Simulation summary

Task: estimate the r2SCAN+rVV10 result for one NO molecule in SiO2 glass of ordinary density modelled by the bond-switching method (lowest-energy solute site in one amorphous cell, centred 3.14 Å from the nearest atom of the solute-free host, minimum solute–host separation r(N–O) = 3.05 Å) (remark: not checked against measurements; the glass is a bond-switching model; the search can miss sites where the gas takes an electron or reacts).
Answer: solution energy (from the free gas, negative if bound) -0.36 eV and zero-point correction to the solution energy 0.02 eV

Q: What does r2SCAN molecular dynamics give for the recoil ejection of F from the surface of reconstructed amorphous HfO2 with F (individual trajectory of fluorine recoiling perpendicularly outward from 1.66 Å below the slab's highest atom, initial kinetic energy 10.02 eV, 2 F–Hf bonds to the surface, 0 K, 1.19 nm² cell) (remark: a learned potential made the glass)?
A: The gain in potential energy (at 55.55 fs) is 7.20 eV and the gain in potential energy (at 68.13 fs) is 7.46 eV.

Q: What does DD-PBE0 on HSE06 geometries give for the Ca–Y complex (Ca_{Al}–Y_{Al}) in alpha-aluminium oxide [R-3c] (charge 0, spin 1/2, about C1 symmetry, nucleus: O with 2 Al at 1.84 to 1.91 Å, 1 Y at 2.10 Å and 1 Ca at 2.23 Å, 2.26 Å from the atom with the most spin) (remark: the sign means little, as η is near 1)?
A: The quadrupole coupling eQVzz/h of ¹⁷O is 4.63 MHz.